DFT results

Task: estimate the r2SCAN+rVV10 result for YIn3Te4 (Pm-3m).
Answer: D_calc 6.38 g cm⁻³, E_hull (compound itself excluded from the hull) 91 meV per atom, atomization energy per atom 3.50 eV/atom and total density of states (TDOS) at EF 0.42 per eV per atom